First-principles data

crystal; space group; system; method; remark; result
isolated Ge adatom on clean, distorted cubic TaN(100); -; -; r2SCAN+rVV10; "not checked against measurements; the slab's magnetism may be an artefact; a soft, vacancy-free slab, unlike the real crystal"; adsorption energy referenced to the isolated gas-phase atom (negative if bound) -4.044 eV
gaseous TaCl4(NH2); -; name: amidotetrachlorotantalum; G0W0@ωB97X-D3(BJ)//ωB97X-D3(BJ); not checked against measurements; "binding energy of occupied level 7, counted from the highest, with levels of like energy grouped 13.6 eV; binding energy of occupied level 8, counted from the highest, with levels of like energy grouped 13.9 eV; binding energy of occupied level 9, counted from the highest, with levels of like energy grouped 14.5 eV; binding energy of occupied level 10, counted from the highest, with levels of like energy grouped 15.3 eV; binding energy of occupied level 11, counted from the highest, with levels of like energy grouped 17.8 eV; binding energy of occupied level 12, counted from the highest, with levels of like energy grouped 24.7 eV"
boundary diffusion of Mo in hcp Ru along the (11-21)[1-100] symmetric tilt boundary; -; -; r2SCAN; this method missed its lab check; "diffusion barrier of the Mo_RuV_Ru pair along [1-100] 1.50 eV; diffusion barrier of the Mo_RuV_Ru pair along [11-2-6] 1.50 eV"
zinc-blende ZnS; F-43m; Ga on Zn's site, with the pure elements as reservoirs; r2SCAN with HSE06 band edges; not checked against measurements; "E_form (EF at midgap) 0.47 eV; defect charge state q (EF at midgap) 1 e"
reaction [Sb(OH)6]⁻(aq) + C6H6O2(aq) ⇌ [Sb(C6H4O2)(OH)4]⁻(aq) + 2 H2O; -; ligand, in any protonation state: catecholate; ωB97M-V/SMD//B3LYP-D4 with 12 explicit outer waters; not checked against measurements, and ωB97M-V/SMD's mean absolute error on binding constants is 2.5 log units; "decadic logarithm of Keq at 25 °C 4.6; standard-state reaction Gibbs free energy (25 °C) -26.0 kJ mol⁻¹"
O vacancy with added 2 F near the interface of SiO2 on Si0.75Ge0.25(110) strained to Si; -; in the amorphous SiO2, 0.3 Å away from interface 1; HSE06; one site in one model; net spin magnetic moment in charge state 0 0.00 μ_B
HfO2; Pca21; complex of substitutional carbon on the oxygen site and substitutional silicon on the hafnium site, charge +4, at a 4-fold site of O, C1 symmetry, local vibrational mode: the highest of 5, mainly a stretch of O-C; r2SCAN; -; "KE(defect C)/KE(mode) 0.65; fraction of the mode's kinetic energy on an O atom 1.28 Å from the defect's C (larger fraction of 2 such atoms) 0.30; proportion of the vibrational mode's kinetic energy carried by an O neighbour 1.28 Å away from the C of the defect (lesser share of 2 such neighbours) 0.03; KE(defect Si)/KE(mode) 0.02"
rutile GeO2; -; complex of an oxygen vacancy defect and an interstitial hydrogen atom, charge +1, C2v symmetry, local vibrational mode: the 2nd highest of 3; PBEsol at r2SCAN's lattice; the H fills the vacancy; harmonic frequency ω 964 cm^-1
In-Ga-O in the amorphous phase (In:Ga at. ratio 1:1); -; In atom (bonded to 6 O at 2.13 to 2.36 Å), quenched structure 7, no defects; LAK on r2SCAN geometries; "such values missed their lab check, which had only other elements; a learned potential made the glass"; ¹¹⁵In NMR quadrupolar coupling parameter C_Q -189 MHz
perovskite SrZrO3 with 1 Ga for Zr and 1 F for O in 8 formula units; -; lowest arrangement found, stress-free, space group P1; PBEsol; not checked against measurements; theoretical VBM–CBM gap 3.73 eV
TaSi2; P6222; dissolved Fe, element-rich limits at μi = μi(pure element) or where a vacancy formation energy reaches zero, other compounds neglected; RPBE on r2SCAN geometries; "the same calculation in r2SCAN missed its lab check; this route is in doubt"; "Q (V_Ta mechanism, equilibrium, Ta-rich, from the most stable site) 9.28 eV; equilibrium activation energy for diffusion by the Ta vacancy mechanism, relative to its most stable site (Si-rich limit) 6.62 eV"
amorphous InGaZnO4 (cooled at 3 K/ps); -; O atom (bonded to 2 Ga and 1 Zn at 1.84 to 1.93 Å), defect-free, quenched sample 6; r2SCAN with semicore states; "such values missed their lab check; a learned potential made the glass"; electric quadrupole coupling constant C_Q of the O-17 nucleus 5.17 MHz
atomic N adsorbed on hydroxylated monoclinic ZrO2(-111), with 2.3 terminal OH, 2.3 bridging OH and 2.3 H2O per nm²; -; coverage 0.75 per nm², reacted: NOH2 (with H2O from the surface, on Zr); HSE06-D3//r2SCAN+rVV10; "not checked against measurements; other products may be lower"; ΔE_ads, reactive, from the gas phase (exothermic < 0) -1.99 eV
amorphous In-Ga-Zn oxide (In:Ga:Zn = 1:3:6); -; "Ga atom (neighbours O at 1.82, 1.89 and 1.93 Å; nearest metal Zn at 2.72 Å; 2.33 Å from the defect) with the most spin in its sphere at an O vacancy holding one H (charge 0; as H on metal; the missing O was bonded to 1 In, 2 Ga and 1 Zn; nearest metals Zn at 1.7 Å, Ga at 1.9 Å, Ga at 2.3 Å, In at 2.7 Å and Ga at 3.2 Å)"; r2SCAN; "not checked against measurements; a learned potential made the glass; it may ionize in a larger cell; this method's Ga and In couplings were 30 to 70% too small in two measured radicals; the isotropic part lacks core polarization; this form is never the stable one in HSE06"; "Ga-69 isotropic HFCC 2093 MHz; smallest-magnitude principal value of the ⁶⁹Ga hyperfine tensor 2034 MHz; ⁶⁹Ga hyperfine tensor eigenvalue of second-largest magnitude 2040 MHz; ⁶⁹Ga HFC tensor principal value of greatest magnitude 2204 MHz"
decomposition of surface-bound IrCl3 to surface-bound IrCl2 and Cl on Si-terminated IrSi(011) (b < a < c) bearing an Ir precoverage of 19.1 per nm²; -; slab area 1.57 × 10⁻¹⁴ cm² per cell; rev-vdW-DF2; "this method missed its lab check on clean surfaces' barriers; the surface itself rearranges; an adsorbed state may be short-lived; it may split as it lands"; barrier height from the adsorbed reactant to the transition state 0.05 eV
CHNH(ads) → HCN(ads) + H(ads) on the Pt(111) surface; -; -; harmonic transition-state theory on RPBE//rev-vdW-DF2; -; "log₁₀ of the forward rate constant kf (s⁻¹) at 200 °C 0.3; log₁₀ of the forward rate constant kf (s⁻¹) at 300 °C 2.5; log₁₀ of the forward rate constant kf (s⁻¹) at 400 °C 4.1; base-10 logarithm of the per-site reverse rate constant in s⁻¹ at 300 °C and unit coverages 5.0"
reaction [CH3][N]1[SiH]2[N]([CH3])[C]12[CH3]* → [CH3][N]1[Si]2[N]([CH3])[C]12[CH3]* + H* on Ni(111); -; -; RPBE//rev-vdW-DF2; it probably has a faster way to split; "barrier height from the adsorbed reactant to the transition state 0.02 eV; transition-state energy referenced to the vapour-phase reactant -2.42 eV"
β-Ga2O3; C2/m; interstitial Al, charge +3, no free-carrier scattering, 1e20 defects/cm³; r2SCAN + T-matrix and Boltzmann transport; "this method missed its lab check on dopants that give free carriers; the defect's scattering is probably a little low"; "average rate of phonon scattering by defects at 1.5 THz 13 ns⁻¹; average rate of phonon scattering by defects at 2 THz 89 ns⁻¹; average rate of phonon scattering by defects at 3 THz 230 ns⁻¹; average rate of phonon scattering by defects at 4 THz 170 ns⁻¹; average rate of phonon scattering by defects at 6 THz 180 ns⁻¹"
wurtzite ZnO; P63mc; Li on Zn's site next to N on O's site, charge -1, spin 1/2, about C3v symmetry, nucleus: Zn with 4 O at 1.97 to 2.00 Å, 2.99 Å from the atom with the most spin; DD-PBE0 on HSE06 geometries; the isotropic part lacks core polarization; "a_iso(⁶⁷Zn) -4.38 MHz; ⁶⁷Zn anisotropic hyperfine constant b (A∥ = a + 2b) 0.31 MHz"
aqueous Si–Si hydrolysis of the silicon model cluster SiF3–SiH2F; -; +3 explicit H2O, pure H2O, associative; LC-ωPBE-D3(BJ)/SMD//B3LYP-D4; this method missed its lab check; "complexation free energy at 25 °C (reactant complex minus separated reactants) 3.4 kJ mol⁻¹; Gibbs free energy of the first transition state (Si-O bond formation and H transfer) relative to the separated reactants at 25 °C 46.9 kJ mol⁻¹; Gibbs free energy of the intermediate (adduct) relative to the separated reactants at 25 °C 0.6 kJ mol⁻¹; ΔG(TS2) vs. separated reactants (Si–Si cleavage, 3 H transfers, 25 °C) 98.1 kJ mol⁻¹; Gibbs free energy of the product complex relative to the separated reactants at 25 °C -96.4 kJ mol⁻¹"
In-Zn-O in the amorphous phase (In:Zn at. ratio 1:5); -; O atom (neighbours Zn at 1.96 Å (which has 4 O), Zn at 1.97 Å (4 O), Zn at 2.02 Å (5 O), In at 2.14 Å (6 O)), quenched structure 5, no defects; r2SCAN; "not checked against measurements; a learned potential made the glass"; initial-state oxygen 1s core-electron binding energy minus its mean value in the film without defects -0.17 eV
wet-etch step in which HF in water breaks the Ge-O bond of Ge(OH)F2-OSiH3 (cluster model of the oxide formed on SiGe); -; associative pathway, 3 additional explicit waters, etchant concentration 1 mol/L; ωB97M-V/SMD//B3LYP-D4; "this method missed its lab check; another path, with a much lower barrier, may be taken instead"; "ΔG‡(25 °C, largest rise from reactants or any earlier minimum) 38.9 kJ mol⁻¹; log10 of the per-bond transition state theory rate in s⁻¹ at 25 °C in 1 M etchant 6.0"
exit-channel complex of the protolysis Ni(CH2CHCH2)2(g) + CH3CH2OH(g) → Ni(CH2CHCH2)(CH3CH2O)(g) + CH3CHCH2(g); -; singlet spin state; ωB97X-D3(BJ); -; "entropy relative to the separated reactants at 298 K and 1 bar -157.7 J/(mol K); Hirshfeld fragment charge (first reactant) 0.27 e"
amorphous LaAlO3 with one added In atom; -; charge state +1, averaged over the lowest-energy site in each cell; r2SCAN; a learned potential made the glass; "net Bader charge of In 0.77 e; total magnetisation 0.0 μ_B"